First-principles data

| Compound | Theory | Remark | Result |
|---|---|---|---|
| I4/mcm Ni2B(211) on P42/mnm RuO2(110) | r²SCAN+rVV10 | - | work per unit area to separate the interface into two free surfaces 2.57 J/m²; shortest interatomic distance across the interface 1.39 Å; Φ(Ni2B) − Φ(RuO2) -0.197 eV |
| Fm-3m Na2S(111)/P6_3mc PbI2(0001) [4H polytype] | r²SCAN+rVV10 | - | work per unit area to separate the interface into two free surfaces 0.232 J/m²; shortest interatomic distance across the interface 3.60 Å; interfacial dipole energy -0.311 eV |
| Cu3Al/a-Al2O3 gate stack | r²SCAN with HSE06 band edges | a learned potential made the glass; doubtful | p-type Schottky barrier height 4.23 eV |
| AlSb/InAsSb (Sb fraction 0.125) grown on AlSb(001) | HSE06 + spin-orbit coupling | - | conduction band offset of InAs0.875Sb0.125 with respect to AlSb -1.46 eV; valence band offset of AlSb with respect to InAs0.875Sb0.125 0.0149 eV; theoretical energy gap of AlSb 1.54 eV; theoretical energy gap of InAs0.875Sb0.125 0.102 eV |
| P4/mmm NbRu(110) on P63/m Nb3Te4(10-10) | r²SCAN+rVV10 | - | work per unit area to separate the interface into two free surfaces 2.40 J/m²; shortest interatomic distance across the interface 2.44 Å; Φ(NbRu) − Φ(Nb3Te4) -0.225 eV |
| MoOs/a-Al2O3 gate stack | DFT-r2SCAN | a learned potential made the glass; this method failed a lab check: effective work function on HfO₂ | metal gate effective work function 4.19 eV |
| Fd-3m MgRh2O4(100) on top of Fm-3m SrS(100) | r²SCAN+rVV10 with HSE06 band edges | - | valence band offset of MgRh2O4 with respect to SrS 0.378 eV; conduction band offset of MgRh2O4 with respect to SrS 0.0791 eV |
| P2_1/c Bi2O3(010) on top of P6_3/mmc WSe2(0001) | r²SCAN+rVV10 with HSE06 band edges | - | valence band offset of Bi2O3 with respect to WSe2 -0.764 eV; conduction band offset of Bi2O3 with respect to WSe2 0.880 eV |